Simulation summary

formula & system & method & remark & fraction of electrons reflected into another band \\
\hline
Co/Si-terminated B20 CoSi(100) with a flat, clean surface & terminated with the top layer 1.32 Å above the next (Co/Si) layer, (1×1) surface cell & r2SCAN & not checked against measurements; leaves out conduction by topological surface states & 0.48 \\
hcp Ru(10-13) with a flat, clean surface & cut with its top layer 0.20 Å above the next, primitive surface cell & r2SCAN & not checked against measurements & 0.52 \\
clean, flat fcc Ir(332) surface & primitive surface mesh & r2SCAN & not checked against measurements & 0.41 \\
Ni-terminated MnP-type NiSi(101) with a flat, clean surface & cut with its top layer 0.21 Å above the next (Si) layer, primitive surface cell & r2SCAN & not checked against measurements & 0.37 \\
Al-terminated C15 Al2Ca(111) with a flat, clean surface & cut with its top layer 1.73 Å above the next (Ca) layer, primitive surface cell & r2SCAN & not checked against measurements & 0.29 \\
Al-terminated D513 Cu2Al3(0001) with a flat, clean surface & cut with its top layer 0.95 Å above the next (Cu) layer, primitive surface cell & r2SCAN & not checked against measurements & 0.05 \\
L12 Zr3Al(111) with a flat, clean surface & primitive surface cell & r2SCAN & not checked against measurements; a lower electronic state was found but not used & 0.00 \\
Si-terminated IrSi(001) surface, MnP structure type, atomically flat and clean & as-cut spacing of 0.79 Å from the top layer to the (Si) layer below, primitive surface cell & r2SCAN & not checked against measurements & 0.16 \\
ideal flat Al-terminated Al$_{8}$Mo$_{3}$(001) surface of the C2/m phase, free of adsorbates & cut with its top layer 1.16 Å above the next (Mo) layer, primitive surface cell, cell with β = 101° & r2SCAN & not checked against measurements & 0.09 \\
CrB-type ZrAl(001) with a flat, clean surface & primitive surface cell & r2SCAN & not checked against measurements & 0.05 \\
Si-terminated B20 RhSi(110) with a flat, clean surface & terminated with the top layer 0.61 Å above the next (Rh/Si) layer, (1×1) surface cell & r2SCAN & not checked against measurements; leaves out conduction by topological surface states & 0.28 \\
Si-terminated R-3m CaSi2(10-11) with a flat, clean surface & cut with its top layer 1.02 Å above the next (Si) layer, primitive surface cell & r2SCAN & not checked against measurements & 0.11 \\
ideal flat Pt-terminated Pt$_{2}$Si(101) surface of the I4/mmm phase, free of adsorbates & as-cut spacing of 0.82 Å from the top layer to the (Si) layer below, primitive surface cell & r2SCAN & not checked against measurements & 0.21 \\
CsCl-type IrAl(110) with an ordered adlayer of one H atom per primitive surface cell & primitive surface mesh & r2SCAN & not checked against measurements; the layer's order was imposed; the layer has no moiré or disorder to scatter from & 0.01 \\
Al/Ni-terminated D513 Ni2Al3(10-10) with a flat, clean surface & terminated with the top layer 1.16 Å above the next (Al/Ni) layer, (1×1) surface cell & r2SCAN & not checked against measurements & 0.31 \\
Si-terminated C49 TiSi$_{2}$(110) with a flat, clean surface & as-cut spacing of 0.40 Å from the top layer to the (Si) layer below, primitive surface cell & r2SCAN & not checked against measurements & 0.12 \\
Hf-terminated Hf$_{2}$Si(110) surface, CuAl$_{2}$ structure type, atomically flat and clean & as-cut spacing of 0.87 Å from the top layer to the (Si) layer below, primitive surface cell & r2SCAN & not checked against measurements & 0.26 \\
Al-terminated L12 Al3Zr(100) with a flat, clean surface & primitive surface cell & r2SCAN & not checked against measurements & 0.10 \\
Si-terminated C40 VSi$_{2}$(10-10) with a flat, clean surface & cut with its top layer 0.64 Å above the next (Si) layer, termination variant 1, primitive surface cell & r2SCAN & not checked against measurements & 0.17 \\